Calculated properties

With r2SCAN+rVV10, we obtain for diamond(100)-(2×1), with one H on each dimer atom, after adsorbing 1.0 O per nm² (surface area of 1.01 nm² per cell) (remark: a rebuilt layer, which a real surface needn't reach; from a provisional projection) a mean ICOHP of the intact C–C back bonds before modification, for surface C bonded to 1 O of the added atoms of -10.65 eV and a final-state average ICOHP of the unbroken back bonds to C of surface C atoms having 1 added O neighbors of -10.80 eV.